First-principles data

CdRbTbTe3 (Cmcm, orthorhombic) was studied in r2SCAN+rVV10, where its mean electron mass equals 0.55 electron masses. CaO3Se (P2_1, monoclinic) was studied in DFT-r2SCAN, where its mean electron mass equals 3.70 electron masses.